Calculated properties

According to DFT (PBEsol), the high-k/metal gate stack (TiC, 2.1 nm HfO2, 0.5 nm SiO2 IL) with 2 Zr at the cap plane, 3 atom(s) missing from the O plane, 4 missing from the contact plane and 2 N + 1 O present in the second plane has a separation work of 9.48 J m-2.

According to Serenity (CCSD(T)-in-PBE projector embedding), SiH3OH at a Ge dimer site on Ge(100) has a binding energy for molecular adsorption of 0.648 eV, an Ea (H transfer) of 0.342 eV, a dissociated-state binding energy Eb of 2.44 eV and an energy released on dissociation of 1.79 eV.

According to r2SCAN+rVV10, the (10-12) surface plane of Ce-Pd-Bi compound CePdBi [P63/mmc, #194] has a surface energy γ of 0.9 J m-2.

At the r2SCAN+rVV10 level, Cs3MgICl4 [I4/mcm] shows a ΔHf of -2.2 eV atom⁻¹.

Experimentally, K2TiF6 (P-3m1) has a density of 3.012 g/cm³ (relative density). According to DFT (r2SCAN), K2TiF6 (potassium hexafluorotitanate) [P63mc, #186] has a density ρ of 2.97 g cm⁻³, a signed distance to the hull of all other phases (positive above) of 11 meV/atom and a crystal binding energy relative to isolated atoms of 4.82 eV atom⁻¹.

According to r2SCAN+rVV10, RhTeI [Pmmn] has a volume per atom of 28 Å^3/atom.

According to the study of a defect (r2SCAN+rVV10, against HSE06's band edges), a missing S atom in HfOS (hafnium oxysulfide) [P213, #198] has a defect formation energy for a midgap Fermi level, minimized over the allowed atomic chemical potentials of 1.61 eV.

At the DFT (r2SCAN) level, the La-Co-Cu-Ga compound La2CoCuGa6 [P4mm, #99] shows a density ρ of 7.15 g cm⁻³, a signed distance to the hull of all other phases (positive above) of 34 meV/atom, a crystal binding energy relative to isolated atoms of 3.91 eV atom⁻¹ and a Fermi-level density of states of 0.32 per eV per atom.